DFT results

A-La₂O₃, vacancy-vacancy pair (v_O–v_O), defect charge +1, electron spin 1/2, sites O (CN 6, ⟨O–La⟩ = 2.73 Å) and O (CN 4, ⟨O–La⟩ = 2.39 Å), point symmetry close to Cs by r2SCAN on HSE06 geometries => summed spin population Σρ(La) 0.74 electrons, summed spin population Σρ(O) 0.26 electrons